Compound  Space group  System  Theory  Remark  E_form [eV per atom]
BiTe2  C2/m  -  MACE-MPA-0+D3(BJ) (machine-learned potential)  -  -0.1
Rh4Co  C2/m  -  PBEsol  -  0.0
AgBi2S3Cl  P2_1/m  -  PBEsol+D3(BJ)  doubtful: it includes the strain energy of another functional's geometry  -0.6
IrNi2RuCu2  C2/m  -  HSE06  -  0.2
ordered Hg0.5Zn0.5Se  Pmn2_1  -  PET-MAD-S 1.6 (machine-learned potential)  -  -0.6
SrCaSCl2  P2/m  -  PET-OMat-S+D3(BJ) (machine-learned potential)  -  -2.5
Ti4Ta3CrN6  C2/m  -  PET-OMat-S (machine-learned potential)  -  -1.3
Ir2Rh7  P-31m  -  LDA  doubtful: it includes the strain energy of another functional's geometry  0.0
NiCu3  Pmmn  -  r2SCAN  -  0.0
ordered MoSSe0.5Te0.5  C2/m  -  r2SCAN+rVV10  -  -0.8
Ca2In2S5  P-3m1  freestanding sheet, 1-layer slab  PET-OMAD-S+D3(BJ) (machine-learned potential)  -  -1.4
Cu3VSeS3  R3m  -  AM05  -  -0.6
Sr3Al3Ge2NbO14  P321  -  MS2  doubtful: it includes the strain energy of another functional's geometry  -2.8
Cs4Na2Li2TeSe3  Fmm2  -  PBEsol  -  -1.1
Zr2TiV3N8  Cm  -  r2SCAN+D3(BJ)  -  -1.5
Na5AuBr2Cl2  C2/m  -  SCAN  doubtful: it includes the strain energy of another functional's geometry  -1.6
Ir3Zn  P-6m2  -  HSE06  doubtful: it includes the strain energy of another functional's geometry  0.0
Sn3SSe5  P31m  -  r2SCAN+D3(BJ)  -  -0.5
La2CoIn  Cmcm  -  PET-OMat-S (machine-learned potential)  -  -0.3
HgTlF6  P-1  sheet, 1 layer  r2SCAN+D3(BJ)  doubtful: it includes the strain energy of another functional's geometry  -1.5
Ba4AgAuO6  Cmcm  -  r2SCAN  -  -2.1
Nb2Si  I4/mcm  -  PET-OMat-S (machine-learned potential)  -  -0.6
MgLaPd2Zn  I-4m2  -  r2SCAN  -  -0.7
La6GeSe5  C2/m  -  HSE06  doubtful: it includes the strain energy of another functional's geometry  -2.1